* BaZn₃Sn₄O₁₂ [Im3̄, no. 204]: r2SCAN Ba 5p orbital occupancy per atom 5.9, DOS-weighted average of E − E_VBM over occupied Ba 5p states -10.07 eV, Zn 3d orbital occupancy per atom 9.9, DOS-weighted average of E − E_VBM over occupied Zn 3d states -4.47 eV, Sn 5s orbital occupancy per atom 0.6, DOS-weighted average of E − E_VBM over occupied Sn 5s states -6.65 eV
* Ba₈Pt₃As [R3̄m, no. 166]: r2SCAN+rVV10 Ba 5p orbital occupancy per atom 6.0, normalized first moment of the occupied Ba 5p projected density of states about EF -14.23 eV, Pt 5d orbital occupancy per atom 9.5, normalized first moment of the occupied Pt 5d projected density of states about EF -3.04 eV, As 4s orbital occupancy per atom 1.8, normalized first moment of the occupied As 4s projected density of states about EF -9.76 eV
* MgHgS2 [P3m1]: r2SCAN Hg 5d orbital occupancy per atom 10, DOS-weighted average of E − E_VBM over occupied Hg 5d states -6.18 eV, S 3p orbital occupancy per atom 5.3, DOS-weighted average of E − E_VBM over occupied S 3p states -2.28 eV
* Y₂Au₅Ga₃ [Cmc2₁, no. 36]: r2SCAN Y 4d orbital occupancy per atom 2.1, normalized first moment of the occupied Y 4d projected density of states about EF -2.86 eV, Au 5d orbital occupancy per atom 9.6, normalized first moment of the occupied Au 5d projected density of states about EF -5.01 eV, Ga 4s orbital occupancy per atom 1.3, normalized first moment of the occupied Ga 4s projected density of states about EF -6.88 eV